Calculated properties

| formula | system | method | remark | +2/+1 CTL relative to the InP VBM [eV] |
|---|---|---|---|---|
| an O vacancy near the interface of Al2O3 on In-terminated InP(001) | 0.1 Å into the amorphous Al2O3 from interface 1, the upper cation-terminated (001) face of InP against Al2O3 | r2SCAN | one site in one model; a metastable level in HSE06; includes a wider rearrangement of the stack; a lower structure may be missing; the same calculation in HSE06 missed its lab check | 0.21 |